With PBEsol ΔSCF on r2SCAN+rVV10 geometries, we obtain for an O atom (bonded to C, and to Zr of the surface; O-C 1.27 Å, O-surface Zr 2.20 Å) of intact adsorbed Mo(CO)6 on pristine (-111) facet of m-ZrO2 (surface coverage 0.75 nm⁻²) (remark: not checked against measurements) a core-level O 1s binding-energy shift (relative to O bonded to C in gaseous hexacarbonylmolybdenum) of -3.51 eV. With rev-vdW-DF2//r2SCAN+rVV10, we obtain for the reaction NH3(g) → NH2* + H* (dissociative adsorption; NH2 goes to the Al atom and H to the N atom) at two bonded surface atoms (bare Al and bare N) on clean (10-10) face of GaN (1.32 nm² supercell) (remark: not checked against measurements; a state may be no true minimum) a reaction energy (from the separated reactants to the product) of -2.13 eV. With DFT-PBEsol, we obtain for rutile TiO2 codoped with 1 Al_Ti and 1 Ta_Ti per 8 f.u. ((110) epilayer commensurately strained on SnO2, most stable atomic arrangement identified, sp. gr. P1) (remark: not checked against measurements; functionals give different space groups; for one orientation of the dopants) a lowest zone-center optical phonon (24-atom cell, no LO-TO splitting) of 23 cm-1 and a highest zone-center optical phonon (24-atom cell, no LO-TO splitting) of 848 cm-1. Calculations on a Ga atom (bonded to 4 O; 3.04 Å from the defect) at an O vacancy holding one H (charge +1; as H on metal; the missing O was bonded to 3 Ga; nearest metals Ga at 1.8 Å, Ga at 2.0 Å, Ga at 2.9 Å, Ga at 3.0 Å and Ga at 3.4 Å) in amorphous Ga2O3 (a-Ga2O3) with HSE06 on r2SCAN geometries (remark: such values missed their lab check; a learned potential made the glass) yield a quadrupole coupling C_Q of ⁷¹Ga of -20.6 MHz.